Computed values

1. ruthenium (P6₃/mmc), N interstitial, ground-state configuration, N adjacent to 6 Ru: r2SCAN closest N-Ru contact 2.01 Å, distance from N to the nearest ideal Ru lattice site 1.89 Å